methylated amorphous SiO₂ with 2.8 Si-CH₃/nm² and 1.4 OH/nm² (model of SiOCH), reaction O-[C3H9Si]* + Ir(MeCp)(chd) → O-Ir(chd)* + [C3H9Si]MeCp (Ir(MeCp)(chd) = (1,3-cyclohexadiene)(methylcyclopentadienyl)iridium) at a full inhibitor layer of (dimethylamino)trimethylsilane (bound by SiMe3(NMe2) + H* → SiC3H9* + C2H7N; 0.7 per nm²), 10 Pa gas pressure, 1.45 nm² cell | transition-state theory on optB88-vdW//r2SCAN+rVV10 (remark: not checked against measurements; a higher saddle may lie on the way; one patch of a glass that a learned potential made; the slab may have a lower form; with estimated vibrations) | log10 k_fwd (k_fwd in s⁻¹, adsorbed reactant) at 250 °C -18.0
clean TiN(100), reaction ZrCp(NMe2)3 → C11H22N3Zr* + H* (by C-H scission, with the H going to the surface's N; ZrCp(NMe2)3 = (cyclopentadienyl)tris(dimethylamido)zirconium), 10 Pa gas pressure, 1.16 nm² cell | transition-state theory on rev-vdW-DF2//r2SCAN+rVV10 (remark: this method missed its lab check on sticking probabilities; crowded by its periodic images; with estimated vibrations) | log10 k_fwd (k_fwd in s⁻¹, adsorbed reactant) at 250 °C 1.0
amorphous HfO₂ surface with an OH density of 6.7 nm⁻², reaction O-H* + HfCl4 → O-HfCl3* + HCl at a full inhibitor layer of phenylphosphonic acid (bound by PhPO3H2 + OH* → PC6H5O3* + H* + H2O; 3.3 per nm²), less one molecule per cell,, 10 Pa gas pressure, 1.19 nm² cell | transition-state theory on HSE06-D3(BJ)//r2SCAN+rVV10 (remark: not checked against measurements; from a constrained structure, not a true saddle; one patch of a glass that a learned potential made; the true top may be higher; with estimated vibrations) | log10 k_fwd (k_fwd in s⁻¹, adsorbed reactant) at 250 °C 0.9
clean Cu(111), reaction [C2H3O2]* + Hf(OiPr)4 → OiPr* + [C2H3O2]Hf(OiPr)3* (Hf(OiPr)4 = tetraisopropoxohafnium) at a full inhibitor layer of acetic acid (bound by AcOH → C2H3O2* + ½ H2; 6.7 per nm²), 10 Pa gas pressure, 1.48 nm² cell | transition-state theory on rev-vdW-DF2//r2SCAN+rVV10 (remark: not checked against measurements; a lower path may exist; with estimated vibrations) | log10 k_fwd (k_fwd in s⁻¹, adsorbed reactant) at 250 °C -16.3
clean W(110), reaction [C4H9S]* + MoCp2H2 → H* + [C4H9S]MoH(C5H5)2 (MoCp2H2 = bis(cyclopentadienyl)dihydridomolybdenum) at a full inhibitor layer of butanethiol (bound by BuSH → C4H9S* + ½ H2; 6.1 per nm²), 10 Pa gas pressure, 1.48 nm² cell | transition-state theory on optB88-vdW//r2SCAN+rVV10 (remark: not checked against measurements; from a constrained structure, not a true saddle; with estimated vibrations) | log10 k_fwd (k_fwd in s⁻¹, adsorbed reactant) at 250 °C -50.9